{"formula": "Al3 As3 Ga1 Sb1", "sg": "Cm, monoclinic", "case": "-0.5% isotropic strain within the (100) plane", "xc": "SevenNet-l3i5 (machine-learned potential)", "volume [Å³/atom]": 25.0}
{"formula": "Rb2PbF2Cl2", "sg": "I4/mmm", "xc": "DFT (PBEsol)", "volume [Å³/atom]": 27.4}
{"formula": "Ca2 Cu1 Rh3", "sg": "R3̄m, rhombohedral", "xc": "DFT (r2SCAN)", "volume [Å³/atom]": 17.2}
{"formula": "Ga1 O4 V1", "sg": "P2/c, monoclinic", "xc": "SevenNet-l3i5 (machine-learned potential)", "volume [Å³/atom]": 10.1}
{"formula": "Cr1 Fe1 Nb6 V4", "sg": "C2/m, monoclinic", "xc": "DFT (PBEsol)", "volume [Å³/atom]": 14.8}
{"formula": "S2 Sn1", "sg": "R3̄m, rhombohedral", "case": "+4.5% axial strain in the [11̄00] direction", "xc": "optB88-vdW", "volume [Å³/atom]": 23.8}
{"formula": "Ba1 Cd1 Mg1", "sg": "P6̄m2, hexagonal", "xc": "DFT (r2SCAN)", "volume [Å³/atom]": 34.4}
{"formula": "Al1 Mo1 Rh6", "sg": "P4/mmm, tetragonal", "xc": "PET-OMAD-S (machine-learned potential)", "volume [Å³/atom]": 13.6}
{"formula": "Hg1 Pd1 Zr4", "sg": "P4/mmm, tetragonal", "xc": "DFT (PBEsol)", "volume [Å³/atom]": 20.6}
{"formula": "In3GaS2Se4", "sg": "P1", "xc": "DFT (PBEsol)", "volume [Å³/atom]": 26.6}
{"formula": "Nb1 O8 Si2 Y1", "sg": "I4̄m2, tetragonal", "xc": "DFT (PBEsol)", "volume [Å³/atom]": 11.0}
{"formula": "Hf1 Se2", "sg": "R3̄m, rhombohedral", "case": "-3% isotropic strain within the (0001) plane", "xc": "HSE06+D3", "volume [Å³/atom]": 24.9}